First-principles data

r2SCAN ΔSCF on r2SCAN+rVV10 geometries run on hydroxylated monoclinic HfO₂(-111) surface (2.3 terminal OH/nm², 2.3 bridging OH/nm²), C atom (bonded to H and 2 C; one of 3 alike) of intact adsorbed pyridine, surface coverage 0.76 nm⁻² (remark: its lab check passed, but had no case like this) finished: C 1s binding energy (referenced to the vacuum level of the adsorbate-free surface, calibrated to one measured line) = 290.78 eV
harmonic free energies on r2SCAN+rVV10//rev-vdW-DF2 run on layer of adsorbed NH₃ on Si/Ti-terminated C54-phase TiSi₂(131) (lattice parameters a < b < c), 1.11 nm² surface supercell (remark: not checked against measurements; rough, and ignores reactions) finished: steady coverage at thermodynamic equilibrium under 10 Pa NH₃ at 200 °C = 0.9 per nm², steady coverage at thermodynamic equilibrium under 10 Pa NH₃ at 300 °C = 0.9 per nm², steady coverage at thermodynamic equilibrium under 10 Pa NH₃ at 400 °C = 0.9 per nm²
ωB97M(2) with measured sublimation enthalpies run on reaction 1/2 [Cu(iPr-amd)]2(g) → Cu(s) + 4/3 CH3CCH(g) + C2H2(g) + 2 HCN(g) + 23/6 H2(g), iPr-amd: N,N'-diisopropylacetamidinate (remark: the same calculation in ωB97M-V missed its lab check) finished: Δ_rH(298 K) = 8.90 eV
PW6B95-D3(BJ)//ωB97X-D3(BJ) run on the gas-phase silylation WH2Cp2 + SiH4 → WH2(SiH3)Cp + CpH (remark: not checked against measurements; strong spin-orbit coupling is left out) finished: enthalpy of the singlet transition state for step 1 of 2 relative to the separated reactants at 298 K = 180.1 kJ mol⁻¹
HSE06 on r2SCAN+rVV10 geometries run on polar Pca2₁ ZrO₂ with cation-site Y and anion-site F fractions of 6.25% and 3.12% respectively, zero external stress, single Zr₃₀Y₂O₆₂F₂ SQS cell, concerted ferroelectric switching by O migration across the cation layers via Pbcm finished: computed energy band gap (at the transition state) = 5.57 eV
rev-vdW-DF2//r2SCAN+rVV10 run on adsorption structure of H₂O₂ on bare, non-hydroxylated α-Al₂O₃(0001), non-dissociative adsorption, θ = 0.73 nm⁻² finished: adsorption energy, negative when adsorption is favourable = -1.44 eV
rev-vdW-DF2 run on CH₂C(N)NH₂(ads) → CH₂C(N)NH(ads) + H(ads) on NiSi(111) with mixed Ni/Si termination (remark: this method missed its lab check; the surface itself rearranges) finished: transition-state energy relative to the adsorbed reactant = 1.10 eV
optB88-vdW//r2SCAN+rVV10 run on bare Ru(0001), reaction iPrOH → C3H7O* + H* (by C-H scission; iPrOH = isopropanol), 1.01 nm² cell (remark: r2SCAN+rVV10 missed its lab check on barriers) finished: activation energy from the adsorbed state = 0.74 eV, transition-state energy referenced to the reactants at infinite separation = -0.20 eV